Simulation summary

| compound | symmetry | theory | result |
|---|---|---|---|
| Hf2Ru5ZnB2 | P4/mbm, no. 127 | r²SCAN | size of the Zn NMR quadrupolar coupling C<sub>Q</sub> 3.23 MHz; highest ν<sub>NQR</sub>(Zn) 0.968 MHz; principal EFG component V<sub>zz</sub> at the B site 0.21 ×10²¹ V/m²; electric field gradient asymmetry η at the boron nucleus 0.18; size of the B NMR quadrupolar coupling C<sub>Q</sub> 0.203 MHz; highest ν<sub>NQR</sub>(B) 0.102 MHz |
| Gd<sub>3</sub>NiGa<sub>5</sub> | P-62m, No. 189 | r²SCAN | size of the Ni NMR quadrupolar coupling C<sub>Q</sub> 12.1 MHz; highest ν<sub>NQR</sub>(Ni) 6.07 MHz |
| K2Hf3OF12 | R-3m | r²SCAN | size of the O NMR quadrupolar coupling C<sub>Q</sub> 0.091 MHz; highest ν<sub>NQR</sub>(O) 0.027 MHz |
| CoPaON | P4/mmm, No. 123 | r²SCAN | size of the O NMR quadrupolar coupling C<sub>Q</sub> 3.21 MHz; highest ν<sub>NQR</sub>(O) 0.962 MHz; principal EFG component V<sub>zz</sub> at the N site 4.94 ×10²¹ V/m²; electric field gradient asymmetry η at the nitrogen nucleus 0.00; size of the N NMR quadrupolar coupling C<sub>Q</sub> 2.44 MHz; highest ν<sub>NQR</sub>(N) 1.83 MHz |
| La<sub>2</sub>MnIr<sub>3</sub>As<sub>4</sub> | P-4m2, No. 115 | r²SCAN | size of the Mn NMR quadrupolar coupling C<sub>Q</sub> 3.58 MHz; highest ν<sub>NQR</sub>(Mn) 1.06 MHz |
| Ti2Ta2Mo3 | C2/m | r²SCAN | size of the Ta NMR quadrupolar coupling C<sub>Q</sub> 304 MHz; highest ν<sub>NQR</sub>(Ta) 63.8 MHz |
| C<sub>10</sub>H<sub>12</sub>ClCuNO<sub>4</sub> | P-1, No. 2 | r²SCAN+rVV10 | size of the Cu NMR quadrupolar coupling C<sub>Q</sub> 86.4 MHz; highest ν<sub>NQR</sub>(Cu) 43.2 MHz; principal EFG component V<sub>zz</sub> at the Cl site 36.2 ×10²¹ V/m²; electric field gradient asymmetry η at the chlorine nucleus 0.03; size of the Cl NMR quadrupolar coupling C<sub>Q</sub> 71.4 MHz; highest ν<sub>NQR</sub>(Cl) 35.7 MHz |
| TmRu2Ge2 | I4/mmm | r²SCAN | size of the Ge NMR quadrupolar coupling C<sub>Q</sub> 29.0 MHz; highest ν<sub>NQR</sub>(Ge) 4.83 MHz |
| SrIrZn2 | Cmcm | r²SCAN | size of the Zn NMR quadrupolar coupling C<sub>Q</sub> 20.4 MHz; highest ν<sub>NQR</sub>(Zn) 6.09 MHz |
| SrCa<sub>2</sub>Sn<sub>4</sub> | C2/c, No. 15 | r²SCAN | size of the Ca NMR quadrupolar coupling C<sub>Q</sub> 0.557 MHz; highest ν<sub>NQR</sub>(Ca) 0.119 MHz |
| K<sub>2</sub>Rh<sub>3</sub>S<sub>4</sub> | Fmmm, No. 69 | r²SCAN | size of the S NMR quadrupolar coupling C<sub>Q</sub> 8.35 MHz; highest ν<sub>NQR</sub>(S) 4.18 MHz |
| KHgMnCl<sub>5</sub> | C2/c, No. 15 | r²SCAN+U+rVV10 | size of the Mn NMR quadrupolar coupling C<sub>Q</sub> 12.2 MHz; highest ν<sub>NQR</sub>(Mn) 3.40 MHz |
| ScZrTi | P-6m2, No. 187 | r²SCAN | size of the Zr NMR quadrupolar coupling C<sub>Q</sub> 24.2 MHz; highest ν<sub>NQR</sub>(Zr) 7.26 MHz; principal EFG component V<sub>zz</sub> at the Ti site -2.79 ×10²¹ V/m²; electric field gradient asymmetry η at the titanium nucleus 0.00; size of the Ti NMR quadrupolar coupling C<sub>Q</sub> 16.6 MHz; highest ν<sub>NQR</sub>(Ti) 3.57 MHz |
| LaNiSn<sub>2</sub> | Cmcm, No. 63 | r²SCAN | size of the Ni NMR quadrupolar coupling C<sub>Q</sub> 4.17 MHz; highest ν<sub>NQR</sub>(Ni) 2.08 MHz |
| CaVSbO<sub>6</sub> | P-31c, No. 163 | r²SCAN | size of the V NMR quadrupolar coupling C<sub>Q</sub> 0.938 MHz; highest ν<sub>NQR</sub>(V) 0.201 MHz; principal EFG component V<sub>zz</sub> at the Sb site 2.66 ×10²¹ V/m²; electric field gradient asymmetry η at the antimony nucleus 0.00; size of the Sb NMR quadrupolar coupling C<sub>Q</sub> 34.9 MHz; highest ν<sub>NQR</sub>(Sb) 10.5 MHz |
| (NH<sub>4</sub>)<sub>2</sub>NbCl<sub>6</sub> | Fm-3m, No. 225 | r²SCAN+rVV10 | size of the H NMR quadrupolar coupling C<sub>Q</sub> 0.214 MHz; highest ν<sub>NQR</sub>(H) 0.161 MHz; principal EFG component V<sub>zz</sub> at the Nb site -14.0 ×10²¹ V/m²; electric field gradient asymmetry η at the niobium nucleus 0.00; size of the Nb NMR quadrupolar coupling C<sub>Q</sub> 109 MHz; highest ν<sub>NQR</sub>(Nb) 18.1 MHz |
| CaNiAl3 | I4mm | r²SCAN | size of the Ni NMR quadrupolar coupling C<sub>Q</sub> 3.39 MHz; highest ν<sub>NQR</sub>(Ni) 1.70 MHz |
| CaEuRh2Sn4 | Amm2 | r²SCAN | size of the Eu NMR quadrupolar coupling C<sub>Q</sub> 239 MHz; highest ν<sub>NQR</sub>(Eu) 64.4 MHz |
| MnTi<sub>2</sub>O<sub>4</sub> | I4<sub>1</sub>/a, No. 88 | r²SCAN+U | size of the Ti NMR quadrupolar coupling C<sub>Q</sub> 26.0 MHz; highest ν<sub>NQR</sub>(Ti) 5.54 MHz; principal EFG component V<sub>zz</sub> at the O site 1.49 ×10²¹ V/m²; electric field gradient asymmetry η at the oxygen nucleus 0.65; size of the O NMR quadrupolar coupling C<sub>Q</sub> 0.925 MHz; highest ν<sub>NQR</sub>(O) 0.259 MHz |
| RbKIn2Pb2 | P4mm | r²SCAN | size of the K NMR quadrupolar coupling C<sub>Q</sub> 0.581 MHz; highest ν<sub>NQR</sub>(K) 0.291 MHz; principal EFG component V<sub>zz</sub> at the In site -7.86 ×10²¹ V/m²; electric field gradient asymmetry η at the indium nucleus 0.09; size of the In NMR quadrupolar coupling C<sub>Q</sub> 147 MHz; highest ν<sub>NQR</sub>(In) 24.4 MHz |
| La<sub>2</sub>Rh<sub>3</sub>ZnP<sub>4</sub> | P-4m2, No. 115 | r²SCAN | size of the Zn NMR quadrupolar coupling C<sub>Q</sub> 2.13 MHz; highest ν<sub>NQR</sub>(Zn) 0.639 MHz |
| Pd4Pt4Al | I4/mmm | r²SCAN | size of the Al NMR quadrupolar coupling C<sub>Q</sub> 1.26 MHz; highest ν<sub>NQR</sub>(Al) 0.377 MHz |
| K6TiF12 | R-3 | r²SCAN | size of the Ti NMR quadrupolar coupling C<sub>Q</sub> 7.25 MHz; highest ν<sub>NQR</sub>(Ti) 1.55 MHz |
| MgAu<sub>2</sub>ZnAl | P3m1, No. 156 | r²SCAN | size of the Zn NMR quadrupolar coupling C<sub>Q</sub> 18.7 MHz; highest ν<sub>NQR</sub>(Zn) 5.62 MHz; principal EFG component V<sub>zz</sub> at the Al site -3.00 ×10²¹ V/m²; electric field gradient asymmetry η at the aluminum nucleus 0.00; size of the Al NMR quadrupolar coupling C<sub>Q</sub> 10.6 MHz; highest ν<sub>NQR</sub>(Al) 3.19 MHz |
| CsBBr<sub>3</sub> | Pnnm, No. 58 | r²SCAN+rVV10 | size of the B NMR quadrupolar coupling C<sub>Q</sub> 2.30 MHz; highest ν<sub>NQR</sub>(B) 1.15 MHz |
| LaRuB<sub>4</sub> | Pbam, No. 55 | r²SCAN | size of the Ru NMR quadrupolar coupling C<sub>Q</sub> 67.5 MHz; highest ν<sub>NQR</sub>(Ru) 20.1 MHz |
| Ca<sub>2</sub>NiGa<sub>3</sub> | P6<sub>3</sub>/mmc, No. 194 | r²SCAN | size of the Ni NMR quadrupolar coupling C<sub>Q</sub> 6.69 MHz; highest ν<sub>NQR</sub>(Ni) 3.35 MHz; principal EFG component V<sub>zz</sub> at the Ga site -6.40 ×10²¹ V/m²; electric field gradient asymmetry η at the gallium nucleus 0.27; size of the Ga NMR quadrupolar coupling C<sub>Q</sub> 26.4 MHz; highest ν<sub>NQR</sub>(Ga) 13.4 MHz |
| CaZn<sub>2</sub>GaAl | I-4m2, No. 119 | r²SCAN | size of the Zn NMR quadrupolar coupling C<sub>Q</sub> 9.15 MHz; highest ν<sub>NQR</sub>(Zn) 2.71 MHz; principal EFG component V<sub>zz</sub> at the Ga site -2.57 ×10²¹ V/m²; electric field gradient asymmetry η at the gallium nucleus 0.00; size of the Ga NMR quadrupolar coupling C<sub>Q</sub> 10.6 MHz; highest ν<sub>NQR</sub>(Ga) 5.32 MHz |
| NaMoH2F8 | Cccm | r²SCAN+U | size of the Mo NMR quadrupolar coupling C<sub>Q</sub> 7.80 MHz; highest ν<sub>NQR</sub>(Mo) 2.17 MHz; principal EFG component V<sub>zz</sub> at the H site 3.51 ×10²¹ V/m²; electric field gradient asymmetry η at the hydrogen nucleus 0.01; size of the H NMR quadrupolar coupling C<sub>Q</sub> 0.243 MHz; highest ν<sub>NQR</sub>(H) 0.183 MHz |
| MoHC<sub>2</sub>O<sub>3</sub>Cl<sub>6</sub> | P-1, No. 2 | r²SCAN+U+rVV10 | size of the H NMR quadrupolar coupling C<sub>Q</sub> 0.222 MHz; highest ν<sub>NQR</sub>(H) 0.173 MHz |
| NbMnB | P-62m, No. 189 | r²SCAN | size of the Mn NMR quadrupolar coupling C<sub>Q</sub> 41.6 MHz; highest ν<sub>NQR</sub>(Mn) 12.0 MHz |
| Mg<sub>4</sub>IrCu | I422, No. 97 | r²SCAN | size of the Cu NMR quadrupolar coupling C<sub>Q</sub> 59.1 MHz; highest ν<sub>NQR</sub>(Cu) 29.6 MHz |